Computed values

Q: What does BEEF-vdW give for Nb$_2$GaAl$_3$ [R$\bar{3}$m]?
A: The cell volume per atom is 15.8 Å³/atom.

Task: estimate the DFT (PBEsol) result for sodium lanthanum titanate [R3] (remark: without LO-TO splitting).
Answer: highest Γ-point phonon frequency 816 1/cm